Calculated properties

r²SCAN predicts that a Pd atom occupying a Rh lattice site (next to 1 As, 2 Rh and 5 Sn) in AsRh4Sn3 (Pm) (1/16 substitution) has a unit-cell edge length a of 5.820 Å, a lattice constant b of 3.732 Å, a unit-cell parameter c of 6.586 Å, a mean dopant-site bond length (CN = 8) of 2.783 Å and a ΔV/V (per-atom volumes) of 0.289 %.

r²SCAN gives Y2ScRh3 (P4/mmm) a unit-cell edge length a of 3.343 Å, a unit-cell parameter c of 10.11 Å, a ρ_calc of 7.812 g/cm3, an average nearest-neighbor distance of 2.876 Å and a minimum distance between any two atoms of 2.819 Å.

r²SCAN predicts that Al2CuY (C2/m) has a unit-cell edge length a of 9.430 Å, a lattice constant b of 5.445 Å and a unit-cell parameter c of 8.938 Å.

HSE gives a Nb atom occupying a Bi lattice site (site 1 of 2) in beta-bismuth tantalate (1/4 substitution) a unit-cell edge length a of 5.435 Å, a lattice constant b of 7.737 Å, a unit-cell parameter c of 7.629 Å, a mean dopant-site bond length (CN = 7) of 2.299 Å and a ΔV/V (per-atom volumes) of -4.212 %.

r²SCAN gives AuFeSc2 (P4/mmm) a unit-cell edge length a of 3.218 Å and a unit-cell parameter c of 6.589 Å.

HSE gives a Cu atom occupying a vanadium lattice site in scheelite-type scandium vanadate (I41/a) (1/10 substitution) a unit-cell edge length a of 4.863 Å, a unit-cell parameter c of 10.61 Å, a mean dopant-site bond length (CN = 4) of 1.873 Å and a ΔV/V (per-atom volumes) of 0.771 %.

r²SCAN predicts that LaO12Sc4Y3 (Pm) has a unit-cell edge length a of 5.485 Å, a lattice constant b of 7.959 Å and a unit-cell parameter c of 5.741 Å.

r²SCAN gives a vanadium atom occupying a Sn lattice site (10-fold site) in AuNi2Sn4 (R-3m) (1/16 substitution) a unit-cell edge length a of 4.217 Å, a unit-cell parameter c of 26.48 Å, a mean dopant-site bond length (CN = 10) of 2.827 Å and a ΔV/V (per-atom volumes) of -1.356 %.

GGA-PBEsol predicts that a Bi atom occupying a Sn lattice site (site 2 of 2) in MgPb2Sn3Te6 (C2/m) (16.7% Bi substitution) (remark: doubtful: the k-mesh, or the interpolation on it, may be too coarse) has a unit-cell edge length a of 19.32 Å, a lattice constant b of 4.453 Å and a unit-cell parameter c of 8.964 Å.

r²SCAN predicts that a Sb atom occupying a Si lattice site (site 1 of 3) in Co12Si7Zr2 (P-6) (1/14 substitution) (remark: doubtful: the cells may be in different spin or electronic states, so their differences needn't come from the stated change) has a unit-cell edge length a of 9.034 Å, a unit-cell parameter c of 3.606 Å, a mean dopant-site bond length (CN = 3) of 2.334 Å and a ΔV/V (per-atom volumes) of 2.870 %.

GGA-PBEsol gives an Er atom occupying a Lu lattice site (site 1 of 4) in Lu4O9Sr3 (R3) (1/8 substitution) a unit-cell edge length a of 5.834 Å, a unit-cell parameter c of 24.67 Å, a mean dopant-site bond length (CN = 6) of 2.258 Å and a ΔV/V (per-atom volumes) of 0.412 %.

r2SCAN+D3(BJ) gives a Co atom occupying an In lattice site (site 2 of 2) in epsilon-indium monoselenide (1/16 substitution) a unit-cell edge length a of 4.023 Å, a unit-cell parameter c of 16.54 Å, a mean dopant-site bond length (CN = 4) of 2.447 Å and a ΔV/V (per-atom volumes) of -1.997 %.

GGA-PBEsol gives epsilon-FeSi (P213) a unit-cell edge length a of 4.423 Å. As measured, FeSi (P213) has a = 4.49 Å (cubic).

r²SCAN gives an O atom occupying a N lattice site (next to 4 Nb and 2 Zr) in CNNbZr (Pmm2) (1/8 substitution) a unit-cell edge length a of 3.211 Å, a lattice constant b of 4.557 Å, a unit-cell parameter c of 6.449 Å, a mean dopant-site bond length (CN = 6) of 2.406 Å and a ΔV/V (per-atom volumes) of 0.597 %.

HSE06+D3 gives AsSbTe3 (C2/m) a unit-cell edge length a of 14.63 Å, a lattice constant b of 4.122 Å, a unit-cell parameter c of 10.32 Å, a ρ_calc of 6.231 g/cm3, an average nearest-neighbor distance of 2.780 Å and a cell angle beta (conventional cell) of 97.12 degrees.

r²SCAN predicts that GaRhRuTa (I-4m2) has a unit-cell edge length a of 4.151 Å, a unit-cell parameter c of 6.812 Å, a ρ_calc of 12.86 g/cm3, an average nearest-neighbor distance of 2.685 Å and a minimum distance between any two atoms of 2.685 Å.

r²SCAN gives AsGeNi5 (P4/mmm) a unit-cell edge length a of 3.630 Å and a unit-cell parameter c of 6.330 Å.

GGA-PBEsol predicts that Cu2MnGaSe4 (I-42m) has a unit-cell edge length a of 5.569 Å and a unit-cell parameter c of 10.98 Å.

r²SCAN predicts that Hf3ZrBi2As2 (P3m1) has a unit-cell edge length a of 3.946 Å, a unit-cell parameter c of 13.40 Å, a ρ_calc of 10.98 g/cm3, an average nearest-neighbor distance of 2.747 Å and a minimum distance between any two atoms of 2.652 Å.

r²SCAN gives CaYAgCu (F-43m) a unit-cell edge length a of 7.127 Å.

r²SCAN gives Ag4Al3 (P1) a unit-cell edge length a of 2.951 Å, a lattice constant b of 6.253 Å and a unit-cell parameter c of 6.926 Å.

r²SCAN predicts that I substituting for Te (site 1 of 3) in Hg2SeTe (P3m1) (1 in 9) has a unit-cell edge length a of 4.546 Å, a unit-cell parameter c of 22.18 Å, a mean dopant-site bond length (CN = 4) of 3.174 Å and a ΔV/V (per-atom volumes) of 1.518 %.

r²SCAN gives a Sn atom occupying a Ge lattice site in GeTiV (P4/nmm) (1/8 substitution) a unit-cell edge length a of 3.598 Å, a unit-cell parameter c of 7.088 Å, a mean dopant-site bond length (CN = 9) of 2.702 Å and a ΔV/V (per-atom volumes) of 2.220 %.

GGA-PBEsol predicts that a Mg atom occupying a Ti lattice site (10-fold site) in Co5Ti3 (Cmmm) (1/12 substitution) has a unit-cell edge length a of 6.364 Å, a lattice constant b of 7.646 Å, a unit-cell parameter c of 3.881 Å, a mean dopant-site bond length (CN = 10) of 2.575 Å and a ΔV/V (per-atom volumes) of 0.417 %.